{"formula": "gaseous FeCl2(CO)3", "case": "name: tricarbonyldichloroiron", "xc": "binary-encounter-Bethe (BEB) theory on Hartree-Fock orbitals with an ωB97M-V threshold", "remark": "not checked against measurements; Hartree-Fock's electronic state may differ from DFT's; a ground state's spin is unsure", "electron-impact ionization rate constant (Maxwellian EEDF, Te = 2 eV) [m³/s]": 3.1e-16, "electron-impact ionization rate constant (Maxwellian EEDF, Te = 3 eV) [m³/s]": 2.7e-15, "electron-impact ionization rate constant (Maxwellian EEDF, Te = 5 eV) [m³/s]": 1.8e-14, "electron-impact ionization rate constant (Maxwellian EEDF, Te = 10 eV) [m³/s]": 1e-13}
{"formula": "gaseous GaH(OH)", "case": "name: hydrido(hydroxo)gallium", "xc": "binary-encounter-Bethe (BEB) theory on Hartree-Fock orbitals with an ωB97M-V threshold", "remark": "not checked against measurements", "electron-impact ionization rate constant (Maxwellian EEDF, Te = 2 eV) [m³/s]": 2.4e-16, "electron-impact ionization rate constant (Maxwellian EEDF, Te = 3 eV) [m³/s]": 1.5e-15, "electron-impact ionization rate constant (Maxwellian EEDF, Te = 5 eV) [m³/s]": 8.2e-15, "electron-impact ionization rate constant (Maxwellian EEDF, Te = 10 eV) [m³/s]": 3.8e-14}
{"formula": "gaseous VCl3I", "case": "name: trichloroiodovanadium", "xc": "binary-encounter-Bethe (BEB) theory on Hartree-Fock orbitals with an ωB97M-V threshold", "remark": "not checked against measurements; its ionization threshold is unsure; Hartree-Fock's electronic state may differ from DFT's", "electron-impact ionization rate constant (Maxwellian EEDF, Te = 2 eV) [m³/s]": 4.3e-16, "electron-impact ionization rate constant (Maxwellian EEDF, Te = 3 eV) [m³/s]": 3.6e-15, "electron-impact ionization rate constant (Maxwellian EEDF, Te = 5 eV) [m³/s]": 2.3e-14, "electron-impact ionization rate constant (Maxwellian EEDF, Te = 10 eV) [m³/s]": 1.2e-13}
{"formula": "gaseous Ge(GeH3)Cl3", "case": "name: trichloro(germyl)germane", "xc": "binary-encounter-Bethe (BEB) theory on Hartree-Fock orbitals with an ωB97M-V threshold", "remark": "not checked against measurements", "electron-impact ionization rate constant (Maxwellian EEDF, Te = 2 eV) [m³/s]": 2.5e-16, "electron-impact ionization rate constant (Maxwellian EEDF, Te = 3 eV) [m³/s]": 2.6e-15, "electron-impact ionization rate constant (Maxwellian EEDF, Te = 5 eV) [m³/s]": 2e-14, "electron-impact ionization rate constant (Maxwellian EEDF, Te = 10 eV) [m³/s]": 1.1e-13}